YAuZnGa2 in I-4m2 | r2SCAN | optical reflectivity R at 450 nm 47 % | optical reflectivity R at 550 nm 46 % | optical reflectivity R at 633 nm 50 % | optical reflectivity R at 650 nm 50 %
MnCoNiIn in F-43m | r2SCAN | optical reflectivity R at 450 nm 41 % | optical reflectivity R at 550 nm 58 % | optical reflectivity R at 633 nm 58 % | optical reflectivity R at 650 nm 59 %
Zn5Al7 in Pmm2 | r2SCAN | optical reflectivity R at 450 nm 87 % | optical reflectivity R at 550 nm 83 % | optical reflectivity R at 633 nm 79 % | optical reflectivity R at 650 nm 78 %
LaPt3Ge in P4mm | r2SCAN | optical reflectivity R at 450 nm 49 % | optical reflectivity R at 550 nm 52 % | optical reflectivity R at 633 nm 58 % | optical reflectivity R at 650 nm 59 %
AuCu3-type uranium trialuminide | r2SCAN | optical reflectivity R at 450 nm 59 % | optical reflectivity R at 550 nm 52 % | optical reflectivity R at 633 nm 54 % | optical reflectivity R at 650 nm 56 %
AuAlSn in P4/nmm | r2SCAN | optical reflectivity R at 450 nm 70 % | optical reflectivity R at 550 nm 67 % | optical reflectivity R at 633 nm 64 % | optical reflectivity R at 650 nm 64 %
U2RuGa8 in P4/mmm | r2SCAN | optical reflectivity R at 450 nm 55 % | optical reflectivity R at 550 nm 55 % | optical reflectivity R at 633 nm 55 % | optical reflectivity R at 650 nm 55 %
MgMnCu4 in F-43m | r2SCAN | optical reflectivity R at 450 nm 63 % | optical reflectivity R at 550 nm 62 % | optical reflectivity R at 633 nm 71 % | optical reflectivity R at 650 nm 72 %
HfPdZn2 in F-43m | r2SCAN | optical reflectivity R at 450 nm 38 % | optical reflectivity R at 550 nm 42 % | optical reflectivity R at 633 nm 59 % | optical reflectivity R at 650 nm 62 %
Ba2Pt6ZnSn in C2/m | r2SCAN | optical reflectivity R at 450 nm 52 % | optical reflectivity R at 550 nm 52 % | optical reflectivity R at 633 nm 51 % | optical reflectivity R at 650 nm 51 %
Er3Pt4 in R-3 | r2SCAN | optical reflectivity R at 450 nm 49 % | optical reflectivity R at 550 nm 56 % | optical reflectivity R at 633 nm 55 % | optical reflectivity R at 650 nm 56 %
Ba2RhSn6 in P-3m1 | r2SCAN | optical reflectivity R at 450 nm 53 % | optical reflectivity R at 550 nm 58 % | optical reflectivity R at 633 nm 57 % | optical reflectivity R at 650 nm 57 %